* cubic scandium sesquioxide, Va$_{\mathrm{O}}$, charge 0, atom: Sc with 5 O at 2.07 to 2.15 Å, 2.2 Å from the defect: r2SCAN ΔSCF (remark: such values missed their lab check, which had only other elements) Sc 2p binding energy shift with respect to the corresponding site in the pristine bulk -1.31 eV, Sc 2p core-level binding energy shift relative to the average over Sc sites in the perfect crystal -1.34 eV, initial-state Sc 2p binding-energy shift with respect to the corresponding site in the pristine crystal -0.35 eV, final-state term of the Sc 2p CLS (referenced to the equivalent site in the defect-free bulk) -0.96 eV